[r2SCAN] Ir6BeGa4Al [C2/m], (001) surface: WF = 5.08 eV
[r2SCAN] Sc2Y [P6/mmm], (11-22) surface plane: WF = 3.22 eV